gaseous SnMeCl3⁻, doublet, anion of: trichloro(methyl)tin by ωB97X-D3(BJ) => internuclear separation R(Sn–C) 2.144 Å, Sn–Cl distance (center to ligand) 2.500 Å, angle subtended at Sn by C and Cl 95 deg, smallest ∠(Cl–Sn–Cl) 118 deg, maximum Cl-Sn-Cl angle 120 deg
N at the coincidence interface of Mo(110) with Ru(0001), one solute atom per 1.05 nm², matched at 15:16 surface cells, rotated by 24.7°, Ru strained by 3% and 0.9% by DFT (PBEsol) (remark: the same calculation in r2SCAN missed its lab check; an idealized interface, with no sites tried inside the Ru) => free-surface minus interface segregation energy per solute atom (Rice-Wang, negative = embrittling), with the solute on the Mo fracture surface -1.54 eV
non-crystalline InGaZnO4 formed by cooling at 3 kelvin per picosecond, O atom (bonded to 1 Ga and 3 Zn; 2.31 Å from the defect) at an O vacancy (charge +2; the missing O was bonded to 1 In, 1 Ga and 2 Zn; nearest metals Zn at 2.1 Å, Zn at 2.2 Å, Ga at 2.2 Å, In at 2.3 Å and Ga at 2.9 Å) by LAK on r2SCAN geometries (remark: such values missed their lab check; a learned potential made the glass) => C_Q(¹⁷O) 3.22 MHz
gaseous GeClBr2, name: dibromochlorogermyl radical by B2GP-PLYP-D3(BJ)//ωB97X-D3(BJ) (remark: not checked against measurements) => first vertical ionization energy 9.17 eV, AIE 8.18 eV, vertical first electron affinity 2.93 eV, electron affinity E(optimized neutral) − E(optimized anion) 3.80 eV, vertical detachment energy of the anion 4.35 eV
Si-I, Ti_Si, spin magnetic moments of 0 and 1 μB in charge states 0 and -1, respectively by DFT (r2SCAN) (remark: one charge would lose its carrier to a band; this method missed its lab check) => charge-state transition level (0/1−) referenced to the VBM 0.80 eV, charge-state transition level (0/1−) under the CBM -0.03 eV [measured: Si (Fd-3m): defect level above the valence band 0.26 eV (for Ti, acceptor), defect level below the conduction band 0.09 eV (single crystal, for Ti, acceptor, -/0, DLTS)]
two-atom system of uncharged N and Ba in free space, collision: head-on, energy: CM frame, electronic state: lowest found by scalar-relativistic r2SCAN (remark: not checked against measurements) => distance of closest approach at 1000 eV 0.4598 Å, distance of closest approach at 3000 eV 0.2962 Å
W (Im-3m), vacancy-trapped oxygen, O neighboring 5 W, incl. vacancy formation, μ_O from O2(g) by RPBE on rescaled r2SCAN geometries (remark: not checked against measurements) => dissolution energy neglecting zero-point vibrations 1.38 eV, E_sol incl. r2SCAN ZPE 1.40 eV
hydrogen interstitial (H_i) in a-In-Ga-Zn-O with In:Ga:Zn = 3:2:1, averaged over O sites coordinated by 4 In by DFT (r2SCAN) (remark: a learned potential made the glass; not checked against measurements) => energy relative to the average O site, charge +1 0.07 eV
amorphous TiO2 with 4.1 OH per nm², reaction Hacac → acac* + H* (by O-H scission; Hacac = acetylacetone (enol)), 1.46 nm² cell, gas at 10 Pa by transition-state theory on r2SCAN+rVV10 (remark: this method missed its lab check on sticking probabilities; no saddle was found; one patch of a glass that a learned potential made; the product can fall back, so it assumes a further step that takes 1 s) => common logarithm of the net per-site reaction rate in s⁻¹ at 150 °C, competition from other reactions ignored 0.6, common logarithm of the net per-site reaction rate in s⁻¹ at 250 °C, competition from other reactions ignored -2.3, common logarithm of the net per-site reaction rate in s⁻¹ at 350 °C, competition from other reactions ignored -4.2, common logarithm of the net per-site reaction rate in s⁻¹ at 450 °C, competition from other reactions ignored -5.6
surface reaction AlH2(Me-amd)(ads) → AlH2(ads) + Me-amd(ads) on Cu(111), Me-amd: N,N'-dimethylacetamidinate by harmonic transition-state theory on RPBE//rev-vdW-DF2 (remark: DFT didn't follow the whole path; a reactant or product has no intact minimum) => log10 of the reverse rate constant in s⁻¹ at 300 °C, per site at unit coverages 10.4
the aqueous cleavage of the In-N bond of InCl2(H2O)-NH2 (a cluster model of InN) by water, 3 further explicit waters, in pure water, hydrolysis by ωB97M-V/SMD//B3LYP-D4 (remark: this method missed its lab check; includes the metal's uptake of water; the metal may hold too few waters) => ΔEel(separated reactants → reactant complex) -71.1 kJ/mol, electronic activation energy ΔE‡ for breaking the In–N bond, referenced to infinitely separated reactants -15.4 kJ/mol, product complex (PC) electronic energy relative to infinitely separated reactants -49.9 kJ/mol
bixbyite In2O3, (H_i + F_i) complex, charge 0, C1 symmetry, local vibrational mode: the highest of 6, mainly a stretch of O-H by DFT (r2SCAN) => harm. freq. 3456 cm-1, ω_harm (defect H → D) 2513 cm-1, harmonic wavenumber after ¹⁶O → ¹⁸O isotopic substitution of one oxygen atom 0.98 Å from the defect's hydrogen 3445 cm-1